First-principles data

| Crystal | Symmetry | System | Theory | Remark | Result |
|---|---|---|---|---|---|
| monoclinic HfO2 | P21/c | magnesium substituting for hafnium neighboring sulfur substituting for oxygen, charge +1, spin 1/2, on the O site with 3 Hf at a mean 2.08 Å, about C1 symmetry, nucleus: S with 1 O at 1.61 Å, 1 Mg at 2.43 Å and 2 Hf at 2.70 to 2.95 Å, part of the defect and with the most spin | PBEsol on HSE06 geometries | this charge is never the stable one | ³³S nuclear quadrupole coupling constant 47.5 MHz; atomic spin population (Voronoi partitioning) 0.530 electrons |
| 4H-SiC | P63mc | sulfur substituting for carbon neighboring a missing silicon atom, 4H polytype, charge -1, spin 1/2, on the hexagonal site of C and the quasi-cubic site of Si, about C1 symmetry, nucleus: S with 3 Si at 2.16 to 2.18 Å, part of the defect, 3.02 Å from the atom with the most spin | PBEsol on HSE06 geometries | - | ³³S nuclear quadrupole coupling constant 11.8 MHz; atomic spin population (Voronoi partitioning) 0.020 electrons |
| c-Si | - | substitutional sulfur dopant, charge +1, spin 1/2, about Td symmetry, nucleus: S with 4 Si at 2.44 Å, part of the defect, 2.44 Å from the atom with the most spin | HSE | - | ³³S nuclear quadrupole coupling constant 0.00 MHz; atomic spin population (Voronoi partitioning) 0.042 electrons; net s-electron spin within the atom's projector augmented-wave sphere 0.058 electrons; p-projected spin magnetization within the atom's PAW sphere -0.020 electrons; d contribution to the site's PAW-sphere spin magnetisation 0.001 electrons |